Simulation summary

Formula; Symmetry; Case; Method; Remark; Seebeck coefficient at 300 K (doping 1e+18 per cm³) [μV/K]; Seebeck coefficient at 300 K (doping 1e+19 per cm³) [μV/K]; Seebeck coefficient at 300 K (doping 1e+20 per cm³) [μV/K]; Seebeck coefficient at 300 K (doping 1e+21 per cm³) [μV/K]
BiZnF5; No. 15; electrons in the conduction band; r2SCAN+SOC; -; -579; -381; -193; -59
KHC3O2; No. 14; electrons in the conduction band; HSE06+SOC; The electrons are so heavy that they may hop rather than move in bands, which the calculation assumes; -744; -546; -347; -145